Computed values

* cadmium-doped wurtzite ZnO (8.33% of cation sites), film orientation (0001), -2% biaxial strain, Zn44Cd4O48 simulation cell, one quasi-random structure: r²SCAN+rVV10 mean Bader charge of Zn 1.29 e, mean Bader charge of Cd 1.21 e, mean Bader charge of O -1.28 e
* zincblende ZnS with 16.7% Cd cation substitution, 0 GPa, Zn40Cd8S48 quasirandom supercell, single configuration: r²SCAN+rVV10 mean Bader charge of Zn 0.97 e, mean Bader charge of Cd 0.92 e, mean Bader charge of S -0.96 e